crystal  space group  system  functional  result
Be1 Cu2 Sn1 Te4  I-4, No. 82  temperature: 300, mass of: Te, mass: 32.1  Boltzmann equation in r2SCAN+rVV10, with Te's mass set to 32.1  mean lattice thermal conductivity at 300 K by the Boltzmann equation in r2SCAN, with one element's mass changed 9.51 W/(m K); lattice thermal conductivity in its best direction at 300 K by the Boltzmann equation in r2SCAN, with one element's mass changed 9.75 W/(m K); lattice thermal conductivity in its worst direction at 300 K by the Boltzmann equation in r2SCAN, with one element's mass changed 9.04 W/(m K); ratio of the best direction's lattice thermal conductivity to the worst's at 300 K by the Boltzmann equation in r2SCAN, with one element's mass changed 1.08; mean lattice thermal conductivity with one isotope of each element at 300 K by the Boltzmann equation in r2SCAN, with one element's mass changed 9.71 W/(m K); mean width of the phonons, as a share of their frequency, at 300 K by the Boltzmann equation in r2SCAN, with one element's mass changed 1.82 %
S4 Si1 Zn2  I-4, No. 82  temperature: 600, bands: hse06, carriers: holes, doping: 19  derived from AMSET without the carriers' screening of phonons (r2SCAN's bands fitted to HSE06's, with spin-orbit coupling), and from the phonons' Boltzmann equation (r2SCAN)  peak figure of merit with holes at 600 K for the lattice scaled from 300 K 0.098